According to r2SCAN, Ag atom migration along the coincidence-matched Rh(111)/TiN(111) heterointerface with Ti-terminated TiN (16:13 lattice match, 13.9° rotation, strains of -0.4% and -0.4% in TiN) (remark: this method missed its lab check; an idealized interface; metastable, as the host can rebuild around the defect) has an energy of the pair of substitutional Ag and a vacancy on Rh sites above the most stable state of Ag there of 1.32 eV.